Calculated properties

Compound, Symmetry, Case, Functional, Result
NaMoF₄, "C2/c, no. 15", -, DFT-HSE06, average volume per atom 14.3 Å³ per atom
BaNiAs₂, "Pmma, no. 51", -, DFT-HSE06, calculated direct gap Eg^dir 0.58 eV
SrMnCuAs₂, "I4̄m2, no. 119", -, DFT-r2SCAN, average volume per atom 20.6 Å³ per atom
HfPtCu, "Cmcm, no. 63", -, "the learned potential PET-MAD, at its own relaxed structure and not DFT's", "mean atomic volume of the MLFF-optimized structure 16.42 Å³ per atom; E_f (MLIP energies, MLIP-relaxed geometries) -0.823 eV per atom; ΔE_MLIP vs. competing phases (all phases MLIP-relaxed) -8 meV atom⁻¹"
CaMg₄GeAs₂, "P3̄m1, no. 164", -, DFT-r2SCAN, formation energy from the elements -0.71 eV per atom
La2ThO4Cl2, I4/mmm, -, DFT-r2SCAN, average volume per atom 17.9 Å³ per atom
AgCoF₆, "P1̄, no. 2", -, r2SCAN+rVV10, formation energy from the elements -1.68 eV per atom
CoMoF₆, "R3̄, no. 148", -, r2SCAN+U, crystal density 4.19 g/cm3; signed distance to the hull of all other phases (positive above) -26 meV atom⁻¹
MnPdAu, "I4mm, no. 107", -, DFT-PBE, average volume per atom 16.0 Å³ per atom
Ni₃Si₂Te₄, "P3̄m1, no. 164", ISPIN = 1, r2SCAN+rVV10, crystal density 6.94 g/cm3; cohesive energy Ec 4.09 eV per atom; DOS at the Fermi level 0.535 per eV per atom
LiZnAlF₆, "P3̄1c, no. 163", -, DFT-r2SCAN, modulus of rigidity 51 GPa; elastic modulus 131 GPa
K3Ag(CN)3, P-1, -, DFT-r2SCAN, magnetic moment 0.00 μ_B/atom